DFT results

r²SCAN predicts that Ti3ZrC2As2 (space group P3m1) has a density of 6.024 g/cm³, a mean distance to the nearest neighbour of 2.316 Å, a lattice constant a of 3.287 Å, a lattice constant c of 12.04 Å and a mean distance from the Zr site to its 3 nearest neighbours of 2.304 Å.

r²SCAN gives YZr₃N₄ (space group #221) a density of states within about 0.2 eV of the Fermi level of 0.280 states/eV per atom.